Simulation summary

AuNa3O (Pm-3m, no. 221) was studied in r2SCAN, where its elongation of the equilibrium shape equals 1, its flatness of the equilibrium shape equals 1, its share of the equilibrium shape on its main form of face equals 99 %, its mean surface energy of the equilibrium shape equals 0.434 J/m² and its formation energy of a 5 nm particle equals -0.842 eV per atom. Within r2SCAN, Ag3SnTe4 (I-42m) is found to have a density of 6.04 g/cm³, an energy above competing phases of 9 meV/atom, a cohesive energy of 2.75 eV/atom and a states at Fermi level of 0.55 per eV per atom. Within r²SCAN+rVV10, BeCdSe2 (I-42d, no. 122) is found to have a density of 5.28 g/cm³, an energy above competing phases of 22 meV/atom and a cohesive energy of 3.46 eV/atom. Within rev-vdW-DF2, Li2SrZn (R3m, no. 160) is found to have a formation energy of -0.09 eV per atom. Within r²SCAN+rVV10, AlNO2Zn2 (Pca2_1, no. 29) is found to have a formation energy of -1.70 eV per atom. CdZn2O3 (Cc) was studied in HSE06, where its volume equals 13.2 Å³ per atom. the platinum(111) surface (Fm-3m, no. 225) was studied in RPBE, where its adsorption energy of O by RPBE equals 1.497 eV, its adsorption energy of OOH by RPBE equals 4.08 eV and its adsorption energy of O less that of OOH by RPBE equals -2.58 eV. Ag3TeS (P-1) was studied in r²SCAN+rVV10, where its calculated band gap equals 0.00 eV. BGa24In7N32 (P-43m, no. 215) was studied in r²SCANh, where its volume equals 11.9 Å³ per atom. Br5Rb2Sb (Pnma, no. 62) was studied in r²SCAN+rVV10, where its formation energy equals -1.37 eV per atom. Lu7Ru2Te2 (Imm2, no. 44) was studied in r2SCAN, where its formation energy equals -0.77 eV per atom. Experimentally, SiC (P63mc) has a band gap of 2.86 eV (8H, indirect, exciton gap). 8H-silicon carbide (P6_3mc, no. 186) was studied in GW (G0W0@r²SCAN), where its calculated band gap equals 3.01 eV. Within r²SCAN+D4, molybdenum sulfide selenide (Pnma, no. 62) is found to have a magnetic moment of 0.00 μB per atom. Within an optimally tuned hybrid (PBE-based), O6Sb2U (C2/m, no. 12) is found to have a tuned share of exact exchange at short range of 38.2 % and a spread of the Wannier function that it's tuned on of 1.75 Å². Tl2CuNbS4 (C2/c) was studied in r2SCAN, where its density equals 5.46 g/cm³, its energy above competing phases equals 3 meV/atom and its cohesive energy equals 4.05 eV/atom. When Cu (phase not stated) is measured, the work function is 4.65 eV (polycrystal or average over low-index faces). Within r²SCAN+rVV10, the hcp copper(0001) surface is found to have a work function of 4.95 eV. Within r2SCAN, the (331) surface of TiFe5 (F-43m) is found to have a surface energy of 2.60 J/m². Within G0W0@r²SCAN, BaGeO9Si3 (P-6c2, no. 188) is found to have a calculated band gap by G0W0 of 7.35 eV. Within r2SCAN, MnSi2Y2 (C2/m, no. 12) is found to have a formation energy of -0.78 eV per atom. Within r2SCAN, rubidium metatitanate (Cmce, no. 64) is found to have a density of 3.70 g/cm³, an energy above competing phases of 6 meV/atom and a cohesive energy of 5.07 eV/atom. Within r²SCAN+rVV10, Cs2GeHgTe4 (I-42m, no. 121) is found to have a Debye mean of the sound speeds of 1.39 km/s, a highest sound speed in any direction of 3.05 km/s, a lowest sound speed in any direction of 1.03 km/s, an acoustic impedance of a polycrystal of 13.5 MRayl and a least lattice thermal conductivity at 300 K by Cahill's model of 0.24 W/(m K). Magnesium on the niobium site (MgNb) in lithium triniobate (P2_1/c, no. 14) was studied in the study of a defect in DD-RSH-CAM (with r²SCAN's lattice and size correction), where its defect's donor level by DD-RSH-CAM, below the conduction-band bottom equals 3.64 eV, its defect's acceptor level by DD-RSH-CAM, above the valence-band top equals 2.66 eV and its defect's deepest level by DD-RSH-CAM, from the nearer band edge equals 2.66 eV. Within r²SCAN+rVV10, Ag2ZnSnSe2S2 (P1) is found to have a formation energy of -0.45 eV per atom. Within PBEsol, the (114) surface of La3Ni4Si4 (Immm) (no spin) is found to have a work function of 3.44 eV. Within r²SCANh, CaGeO3 perovskite (Pnma) is found to have a magnetic moment of 0.00 μB per atom. Within r²SCAN+rVV10, Al2S3 (R-3m) is found to have an exfoliation energy of 16.8 meV/Å². Within HSE06, CdZnTe2 (I-42d) is found to have a volume of 32.0 Å³ per atom. Within r2SCAN, Pd3PtSe4 (P4_2/m, no. 84) is found to have a bulk modulus of 105 GPa. Within r2SCAN, La6Ir3Pd (P21/m) is found to have a formation energy of -0.75 eV per atom. La4SnTe3 (I4/mmm, no. 139) was studied in r²SCAN+rVV10, where its bulk modulus equals 58 GPa. Within r2SCAN, B2OsW2 (Pnnm, no. 58) is found to have a shear modulus of 170 GPa and a Young's modulus of 442 GPa. The (123) surface of Sr3Mg2In9 (Immm) was studied in r2SCAN, where its surface energy equals 0.59 J/m².